When the reaction Al* + NbCl5(g) → [1 Nb in Al's place, with 2 Cl adsorbed]* + AlCl3(g) at a top Al atom (originally bonded to 3 O) on bare amorphous Al2O3 (1.11 nm² cell) is calculated with RPBE//r2SCAN+rVV10 (remark: not checked against measurements; one patch of a glass that a learned potential made), the reaction energy of the conversion is -1.57 eV.

We ran ωB97M-V//r2SCAN+rVV10 on the reaction Hf* + SiF4(g) → [1 Si in Hf's place]* + HfF4(g) at a top Hf atom (originally bonded to 5 O) on adsorbate-free amorphous HfO2 (1.19 nm² slab cell) (remark: not checked against measurements; one patch of a glass that a learned potential made) and found that its reaction energy of the conversion is 1.42 eV.

When the reaction Zr* + NbCl5(g) → [1 Nb in Zr's place, with 1 Cl adsorbed]* + ZrCl4(g) at a top Zr atom (originally bonded to 6 O) on clean monoclinic ZrO2(-111) surface (1.33 nm² slab cell) is calculated with ωB97M-V//r2SCAN+rVV10 (remark: not checked against measurements), the reaction energy of the conversion is -1.35 eV.

We ran ωB97M-V//r2SCAN+rVV10 on the reaction Fe* + NbF5(g) → [1 Nb in Fe's place, with 2 F adsorbed]* + FeF3(g) at a top Fe atom (originally bonded to 5 O) on bare α-Fe2O3(01-12) (1.35 nm² cell) (remark: not checked against measurements) and found that its reaction energy of the conversion is -0.33 eV.